{"formula": "Pb3Pd2", "sg": "P6_3/mmc", "xc": "r²SCAN", "density of states within about 0.2 eV of the Fermi energy [states/eV per atom]": 0.375, "arithmetic mean of the Voigt and Reuss shear moduli [GPa]": 21.31, "Young's modulus E in the Hill approximation [GPa]": 58.59, "stiffness matrix element C11 [GPa]": 97.81, "stiffness matrix element C12 [GPa]": 64.37, "stiffness matrix element C13 [GPa]": 67.36}
{"formula": "Pd5Ag3", "sg": "C2/m", "case": "C2/m order with 46% unlike pairs", "xc": "rev-vdW-DF2", "density of states within about 0.2 eV of the Fermi energy [states/eV per atom]": 0.874}
{"formula": "AgPd3Sc2", "sg": "P4mm", "case": "+1% biaxial strain in the (001) plane", "xc": "r²SCAN", "density of states within about 0.2 eV of the Fermi energy [states/eV per atom]": 0.560, "ΔE vs. the undeformed cell [meV atom⁻¹]": 1.492, "average of the two in-plane principal stresses (tension taken as positive) [GPa]": 1.497}
{"formula": "PtPd2V3", "sg": "P4/mmm", "case": "+1.6% uniaxial strain along [110]", "xc": "mBEEF", "density of states within about 0.2 eV of the Fermi energy [states/eV per atom]": 0.743}
{"formula": "Pd2SSe", "sg": "P-4m2", "xc": "PBEsol+SOC", "density of states within about 0.2 eV of the Fermi energy [states/eV per atom]": 0.314}
{"formula": "Al2PtRh", "sg": "Fm-3m", "xc": "PBEsol", "density of states within about 0.2 eV of the Fermi energy [states/eV per atom]": 0.646, "Fermi velocity averaged over the Fermi surface [10⁵ m/s]": 4.852}
{"formula": "CdZn7Pt", "sg": "Fmm2", "xc": "PBEsol", "density of states within about 0.2 eV of the Fermi energy [states/eV per atom]": 0.259}
{"formula": "CuCoNb2", "sg": "I4/mmm", "case": "+3% uniaxial strain along [110], other dimensions held", "xc": "HSE06", "density of states within about 0.2 eV of the Fermi energy [states/eV per atom]": 0.718, "ΔE vs. the undeformed cell [meV atom⁻¹]": 12.37, "uniaxial stress (+ tensile, − compressive) [GPa]": 8.816}
{"formula": "Pt6NiRu", "sg": "I4/mmm", "xc": "v2-sregTM", "density of states within about 0.2 eV of the Fermi energy [states/eV per atom]": 1.524}
{"formula": "AlRh2Ta", "sg": "P4/mmm", "case": "-3% uniaxial strain along [110], other dimensions held", "xc": "PBEsol", "density of states within about 0.2 eV of the Fermi energy [states/eV per atom]": 0.476, "Fermi velocity averaged over the Fermi surface [10⁵ m/s]": 6.258, "ΔE vs. the undeformed cell [meV atom⁻¹]": 15.07, "uniaxial stress (+ tensile, − compressive) [GPa]": -11.73}
{"formula": "Ru4TaGe3", "sg": "I4/mmm", "xc": "GAM", "density of states within about 0.2 eV of the Fermi energy [states/eV per atom]": 0.733}
{"formula": "NbMg2O3", "sg": "P-3m1", "xc": "r²SCAN", "density of states within about 0.2 eV of the Fermi energy [states/eV per atom]": 0.159}
{"formula": "Sn5Si3", "sg": "P-4m2", "xc": "revTPSS", "density of states within about 0.2 eV of the Fermi energy [states/eV per atom]": 0.126}
{"formula": "Au2Al", "sg": "P63/mmc", "xc": "LDA", "density of states within about 0.2 eV of the Fermi energy [states/eV per atom]": 0.238}
{"formula": "Ir3Mg4", "sg": "R-3m", "case": "on the lattice of Ir3In4", "xc": "LDA", "density of states within about 0.2 eV of the Fermi energy [states/eV per atom]": 0.979}
{"formula": "MnFeO3", "sg": "P2_1/m", "xc": "LDA", "density of states within about 0.2 eV of the Fermi energy [states/eV per atom]": 0.444, "spin polarization near E_F [%]": -92.19, "largest single-site spin moment (m_max) [μ_B]": 3.642}